formula  case  method  remark  result
polar orthorhombic (Pca21) HfO2 with Sr on 3.12% of the cation sites and compensating vacancies on 1.56% of the O sites  (111) film at -3% biaxial strain, one quasi-random Hf31SrO63 cell, lowest unconstrained path found for polarization reversal in 32 formula units  HSE06 on r2SCAN+rVV10 geometries  not checked against measurements; the path passes a structure below both polar states  ferroelectric switching barrier 23.3 meV per formula unit
the gas-phase ligand exchange BF3 + BCl3 → BClF2 + BCl2F  -  ωB97X-D3(BJ)  -  R_B–F (reacting bond in reactant 1) 1.32 angstrom; Mayer bond index for the B-F bond that reacts in the first reactant 1.25; Hirshfeld atomic charge on boron in reactant 1 0.43 e; separation between the B and Cl atoms of the second reactant's reacting bond 1.74 angstrom; MBO of the reacting B–Cl bond in reactant 2 1.33; B Hirshfeld charge (reactant 2) 0.16 e
self-trapped holes (a peroxide at charge +2) in amorphous Ga-Zn oxide (Ga:Zn = 1:2)  on atoms within a few Å of an O site at the top of the valence band, originally bonded to Zn at 1.81 Å, Zn at 1.89 Å, Zn at 1.89 Å, Fermi level at the conduction band minimum, against the perfect film  HSE06 hybrid DFT  a learned potential made the glass; not checked against measurements, and a related check on crystals missed; a single hole may be bound too weakly; one site in one model; includes a lasting rearrangement of the glass; a lower form of another sort isn't counted  energy required to form the defect in charge state +1 2.51 eV
β-Ga$_{2}$O$_{3}$  interstitial C (C$_{\mathrm{i}}$), in its lowest form at each charge  r2SCAN meta-GGA  not checked against measurements  minimum principal component of the elastic dipole tensor, charge state +4, Fermi level at the valence band maximum (positive for expansion) 6.2 eV; intermediate principal value of the elastic dipole tensor (positive = expansive) for charge state +4, Fermi level at the VBM 19.5 eV; largest principal value of the elastic dipole tensor in charge state +4 with the Fermi level at the VBM (positive for lattice expansion) 24.6 eV